First-principles data

With Boltzmann transport with scattering in proportion to the density of states (r²SCAN's bands fitted to HSE06's, with spin-orbit coupling), we obtain for rhombohedral Li4SrP2 (space group R-3m) (temperature: 600, bands: hse06, doping: 20) a Seebeck coefficient α with DOS-proportional scattering at an n-type carrier density of 10²⁰ cm⁻³ and 600 K of -170 μV K⁻¹ and a Seebeck coefficient at 600 K and a hole concentration of 10²⁰ cm⁻³ (scattering rate proportional to the DOS) of 163 μV K⁻¹.
Calculations on Sr2PdH4 (space group Pnma) (temperature: 600, bands: hse06, doping: 20) with Boltzmann transport with scattering in proportion to the density of states (r²SCAN's bands fitted to HSE06's, with spin-orbit coupling) yield a Seebeck coefficient α with DOS-proportional scattering at an n-type carrier density of 10²⁰ cm⁻³ and 600 K of -224 μV K⁻¹ and a Seebeck coefficient at 600 K and a hole concentration of 10²⁰ cm⁻³ (scattering rate proportional to the DOS) of 182 μV K⁻¹.
Calculations on tetragonal LiMgP (space group P4/nmm) (temperature: 600, doping: 20) with scattering in proportion to the density of states in r²SCAN with spin-orbit coupling yield a Seebeck coefficient α with DOS-proportional scattering at an n-type carrier density of 10²⁰ cm⁻³ and 600 K of -124 μV K⁻¹ and a Seebeck coefficient at 600 K and a hole concentration of 10²⁰ cm⁻³ (scattering rate proportional to the DOS) of 252 μV K⁻¹.
Calculations on rock-salt LiH (temperature: 600, bands: hse06, doping: 20) with Boltzmann transport with scattering in proportion to the density of states (r²SCAN's bands fitted to HSE06's, with spin-orbit coupling) yield a Seebeck coefficient α with DOS-proportional scattering at an n-type carrier density of 10²⁰ cm⁻³ and 600 K of -156 μV K⁻¹ and a Seebeck coefficient at 600 K and a hole concentration of 10²⁰ cm⁻³ (scattering rate proportional to the DOS) of 266 μV K⁻¹.
With Boltzmann transport with scattering in proportion to the density of states (r²SCAN's bands fitted to HSE06's, with spin-orbit coupling), we obtain for monoclinic Bi2IBr (space group C2/m) (temperature: 600, bands: hse06, doping: 20) a Seebeck coefficient α with DOS-proportional scattering at an n-type carrier density of 10²⁰ cm⁻³ and 600 K of -8 μV K⁻¹ and a Seebeck coefficient at 600 K and a hole concentration of 10²⁰ cm⁻³ (scattering rate proportional to the DOS) of 0 μV K⁻¹.
Calculations on rhombohedral Cs2KAu3Sb2 (space group R-3m) (temperature: 600, bands: hse06, doping: 20) with Boltzmann transport with scattering in proportion to the density of states (r²SCAN's bands fitted to HSE06's, with spin-orbit coupling) yield a Seebeck coefficient α with DOS-proportional scattering at an n-type carrier density of 10²⁰ cm⁻³ and 600 K of -78 μV K⁻¹ and a Seebeck coefficient at 600 K and a hole concentration of 10²⁰ cm⁻³ (scattering rate proportional to the DOS) of 264 μV K⁻¹.
Calculations on rhombohedral Y2GeI2 (space group R-3m) (temperature: 600, doping: 20) with scattering in proportion to the density of states in r²SCAN with spin-orbit coupling yield a Seebeck coefficient α with DOS-proportional scattering at an n-type carrier density of 10²⁰ cm⁻³ and 600 K of -220 μV K⁻¹ and a Seebeck coefficient at 600 K and a hole concentration of 10²⁰ cm⁻³ (scattering rate proportional to the DOS) of 113 μV K⁻¹.